the gas-phase reaction AgCl(OH2) → AgCl + H2O by CCSD(T)//PBE0-D3(BJ) (remark: not checked against measurements) => bond dissociation enthalpy (BDE) at 298 K 75.3 kJ mol⁻¹
gas-phase reaction GaCl3(C2H4) → GaCl3 + C2H4 by ωB97M-V//PBE0-D3(BJ) (remark: this method missed its lab check) => bond dissociation enthalpy (BDE) at 298 K 44.7 kJ mol⁻¹, ΔG<sub>rxn</sub> at 298 K and 1 bar 6 kJ mol⁻¹, ΔG<sub>rxn</sub> at 500 K and 1 bar -22 kJ mol⁻¹, ΔG<sub>rxn</sub> at 700 K and 1 bar -48 kJ mol⁻¹
gas-phase reaction CuI → Cu + I by ωB97M-V//PBE0-D3(BJ) => bond dissociation enthalpy (BDE) at 298 K 269.5 kJ mol⁻¹, ΔG<sub>rxn</sub> at 298 K and 1 bar 242 kJ mol⁻¹, ΔG<sub>rxn</sub> at 500 K and 1 bar 223 kJ mol⁻¹, ΔG<sub>rxn</sub> at 700 K and 1 bar 204 kJ mol⁻¹
gas-phase reaction In(tfac) → In + tfac, tfac: trifluoroacetylacetonato by CCSD(T)//PBE0-D3(BJ) (remark: not checked against measurements; spin-orbit coupling is treated only roughly) => bond dissociation enthalpy (BDE) at 298 K 385.8 kJ mol⁻¹
gas-phase reaction In(OMe)3 → In(OMe)2 + OMe by ωB97M(2)//PBE0-D3(BJ) (remark: not checked against measurements) => bond dissociation enthalpy (BDE) at 298 K 282.4 kJ mol⁻¹
gas-phase reaction Mo(NtBu)2Cl2 → Mo(NtBu)2Cl + Cl by r²SCAN-D4//PBE0-D3(BJ) => bond dissociation enthalpy (BDE) at 298 K 421.1 kJ mol⁻¹
gas-phase reaction CF3Cl → CF3 + Cl by CCSD(T)//PBE0-D3(BJ) => bond dissociation enthalpy (BDE) at 298 K 356.9 kJ mol⁻¹
the gas-phase reaction Zr(NMe2)3 → Zr(NMe2)2 + NMe2 by r²SCAN-D4//PBE0-D3(BJ) (remark: not checked against measurements; a ground state's spin is unsure) => bond dissociation enthalpy (BDE) at 298 K 360.2 kJ mol⁻¹
gas-phase reaction TaI3 → TaI2 + I by ωB97M-V//PBE0-D3(BJ) (remark: a ground state's spin is unsure) => bond dissociation enthalpy (BDE) at 298 K 308.4 kJ mol⁻¹, ΔG<sub>rxn</sub> at 298 K and 1 bar 276 kJ mol⁻¹, ΔG<sub>rxn</sub> at 500 K and 1 bar 253 kJ mol⁻¹, ΔG<sub>rxn</sub> at 700 K and 1 bar 230 kJ mol⁻¹
gas-phase reaction CBr3 → CBr2 + Br by ωB97M(2)//PBE0-D3(BJ) => bond dissociation enthalpy (BDE) at 298 K 227.7 kJ mol⁻¹
gas-phase reaction Si(OMe)4 → Si(OMe)3 + OMe by PBE0-D3(BJ) (remark: not checked against measurements) => bond dissociation enthalpy (BDE) at 298 K 486.7 kJ mol⁻¹, reaction entropy at a temperature of 298 K and a pressure of 1 bar 185 J/(mol K)
gas-phase reaction Rh(hfac)(CO)2 → Rh(CO)2 + hfac, hfac: hexafluoroacetylacetonato by r²SCAN-D4//PBE0-D3(BJ) (remark: not checked against measurements) => bond dissociation enthalpy (BDE) at 298 K 435.8 kJ mol⁻¹
gas-phase reaction InMe2(OSiH3) → InMe2 + OSiH3 by r²SCAN-D4//PBE0-D3(BJ) (remark: not checked against measurements) => bond dissociation enthalpy (BDE) at 298 K 397.5 kJ mol⁻¹
the gas-phase reaction ZnEt2(OMe2) → ZnEt2 + Me2O by ωB97M(2)//PBE0-D3(BJ) (remark: not checked against measurements; a ligand is only loosely held) => bond dissociation enthalpy (BDE) at 298 K 28.6 kJ mol⁻¹
gas-phase reaction ZnMe(nBu) → ZnMe + nBu by CCSD(T)//PBE0-D3(BJ) (remark: the same calculation in ωB97M-V missed its lab check) => bond dissociation enthalpy (BDE) at 298 K 302.8 kJ mol⁻¹
the gas-phase reaction BMe2(SMe) → BMe2 + SMe by ωB97M(2)//PBE0-D3(BJ) (remark: not checked against measurements) => bond dissociation enthalpy (BDE) at 298 K 449.2 kJ mol⁻¹
the gas-phase reaction Te(SiMe3)Cl → TeCl + SiMe3 by r²SCAN-D4//PBE0-D3(BJ) (remark: spin-orbit coupling is treated only roughly) => bond dissociation enthalpy (BDE) at 298 K 260.1 kJ mol⁻¹
gas-phase reaction Ti(vinyl)(NMe2)3 → Ti(NMe2)3 + vinyl by CCSD(T)//PBE0-D3(BJ) (remark: not checked against measurements) => bond dissociation enthalpy (BDE) at 298 K 325.4 kJ mol⁻¹
the gas-phase reaction ZnCl2 → ZnCl + Cl by CCSD(T)//PBE0-D3(BJ) => bond dissociation enthalpy (BDE) at 298 K 431.9 kJ mol⁻¹
gas-phase reaction NbCl4(NHMe) → NbCl4 + NHMe by ωB97M(2)//PBE0-D3(BJ) (remark: not checked against measurements) => bond dissociation enthalpy (BDE) at 298 K 267.9 kJ mol⁻¹
gas-phase reaction BH2(NCO) → BH2 + NCO by r²SCAN-D4//PBE0-D3(BJ) (remark: not checked against measurements) => bond dissociation enthalpy (BDE) at 298 K 559.2 kJ mol⁻¹
gas-phase reaction CrO2 → CrO + O by CCSD(T)//PBE0-D3(BJ) (remark: not checked against measurements; a large T1 diagnostic) => bond dissociation enthalpy (BDE) at 298 K 521.5 kJ mol⁻¹
gas-phase reaction InH2(nPr) → InH2 + nPr by ωB97M-V//PBE0-D3(BJ) (remark: not checked against measurements) => bond dissociation enthalpy (BDE) at 298 K 253.4 kJ mol⁻¹, ΔG<sub>rxn</sub> at 298 K and 1 bar 204 kJ mol⁻¹, ΔG<sub>rxn</sub> at 500 K and 1 bar 170 kJ mol⁻¹, ΔG<sub>rxn</sub> at 700 K and 1 bar 137 kJ mol⁻¹
gas-phase reaction MgCp(tBu) → MgCp + tBu by CCSD(T)//PBE0-D3(BJ) (remark: not checked against measurements) => bond dissociation enthalpy (BDE) at 298 K 212.1 kJ mol⁻¹